Hf₂B₂C (space group R3̄m) / DFT (r2SCAN) / electrical resistivity of a square nanowire 8 nm wide at 300 K (r2SCAN): 30.9 μΩ·cm
TaW3 (space group Fm-3m), spin-orbit: if heavy / Ziman's formula (on r²SCAN's electron-phonon coupling, with PBEsol's spin-orbit correction) / temperature coefficient of the phonon-limited resistivity at 300 K (r2SCAN, with any spin-orbit correction): 0.369 % per K